First-principles data

Within r2SCAN molecular dynamics, the recoil ejection of GaCl from the surface of GaAs (110) (bare starting surface, added chlorine coverage 5.9 nm⁻²) (kick along the outward normal to the group GaCl as a whole, which has 2 Ga-As and 1 Ga-Cl bonds to the surface and whose Ga lies 1.95 Å below the highest atom, 1.35 nm² cell at 0 K, one trajectory after a recoil of 4.296 eV) is found to have a restoring force on GaCl at 21.09 fs of 2.16 eV/Å, a restoring force on GaCl at 42.07 fs of 2.42 eV/Å, a restoring force on GaCl at 66.58 fs of 1.98 eV/Å, a restoring force on GaCl at 102.31 fs of 0.88 eV/Å, a restoring force on GaCl at 151.43 fs of 0.16 eV/Å and a restoring force on GaCl at 205.01 fs of 0.14 eV/Å.